{"compound": "2H-phase MoS2 (P63/mmc) with 12.5% substitution of Ti for Mo (dopant density 2.3×10²¹ cm⁻³)", "system": "layered bulk crystal, periodic neutral dopants, pristine r2SCAN+rVV10 cell, no SOC", "method": "HSE06 on r2SCAN+rVV10 geometries", "remark": "not checked against measurements; its carriers are neither clearly free nor bound", "computed Eg between filled and empty bands (doped supercell, sampled k-points) [eV]": 0.175}
{"compound": "Zn2SnO4 (P4122) with Ta on 6.25% of the Zn sites (1.5×10²¹ cm⁻³)", "system": "periodic array of neutral dopants, site beside 6 O, at the undoped r2SCAN lattice, site symmetry 1, no spin-orbit coupling", "method": "TASK on r2SCAN geometries", "remark": "not checked against measurements; its carriers are neither clearly free nor bound", "computed Eg between filled and empty bands (doped supercell, sampled k-points) [eV]": 0.045}
{"compound": "R3m-structured InGaZnO4 with 7.7×10²⁰ Pb atoms per cubic centimeter in place of 6.25% of its In atoms", "system": "non-SOC calculation, crystal with distinct Ga and Zn layers, ordered array of charge-neutral dopants, undoped lattice constants from r2SCAN", "method": "r2SCAN", "remark": "not checked against measurements; a negative gap means that bands overlap; its carriers are neither clearly free nor bound", "computed Eg between filled and empty bands (doped supercell, sampled k-points) [eV]": -0.080}
{"compound": "BP (F-43m) with a substitutional oxygen concentration of 2.7×10²¹ cm⁻³ (6.25% of the phosphorus sublattice)", "system": "periodically repeated neutral impurity with 3m point symmetry, at the pure host's r2SCAN lattice constants, SOC not included", "method": "r2SCAN", "remark": "not checked against measurements; other states lie between the host-like edges", "computed Eg between filled and empty bands (doped supercell, sampled k-points) [eV]": 0.413}
{"compound": "c-SrTiO3:Zr (Pm-3m) with Zr_Ti on 12.5% of Ti sites, 2.1×10²¹ cm⁻³", "system": "neutral dopants in a periodic supercell, undoped r2SCAN lattice parameters, without SOC", "method": "LAK on r2SCAN geometries", "remark": "not checked against measurements; forms that distort the whole host were lower", "computed Eg between filled and empty bands (doped supercell, sampled k-points) [eV]": 2.596}
{"compound": "c-BN:C (F-43m) with C_N on 1.56% of N sites, 1.3×10²¹ cm⁻³", "system": "periodically repeated neutral impurity with 3m point symmetry, at the pure host's r2SCAN lattice constants, SOC not included", "method": "TASK on r2SCAN geometries", "remark": "not checked against measurements; another form is close in energy, and other methods may prefer it; other states lie between the host-like edges", "computed Eg between filled and empty bands (doped supercell, sampled k-points) [eV]": 0.111}